CuSbAs2 (I-42d), (111) surface / r2SCAN+rVV10 / surface energy per unit area 0.64 J/m²
Ba3Ag4Bi4 (Immm, no. 71) / r2SCAN+rVV10 / crystal elongation from the Wulff construction 1.05 / Wulff shape flatness 1.23 / Wulff area ratio A_{hkl}/A_total for the dominant form 28 % / average surface energy of the equilibrium crystal shape 0.67 J/m² / energy of formation of a 5 nm nanocrystal -0.480 eV/atom / Wadell sphericity of the Wulff polyhedron 0.95
La3InO6 (Cmc2_1, no. 36), sodium at an interstitial site / r2SCAN, against HSE06's band edges / E_C − E_D 0.75 eV / acceptor level position above E_v 3.71 eV / deepest defect level measured from the nearest band edge 0.75 eV
Ru3Al2Si4 (Cmcm, no. 63) / r2SCAN / bulk modulus B_0 201 GPa
RbCr3O8 (C2/m, no. 12) / HSE06 / calculated smallest direct band-gap energy E_g,dir 3.15 eV / calculated band gap with SOC 3.08 eV
Ca7Nb8VF48 (P-1, no. 2) / r2SCAN (remark: the magnetic order is undecided) / maximum atomic magnetic moment μ_max 2.14 μB / μ_0M 0.12 T / magnetic energy difference ΔE = E_other − E_FM (lowest-energy other order) 0.0 meV per magnetic atom
Sr12BiCu12Sc11Se36 (C2/m, no. 12) / r2SCAN / formation enthalpy -1.63 eV/atom
AgCuZrTe3 (C2/m, no. 12) / r2SCAN / bulk modulus B_0 40 GPa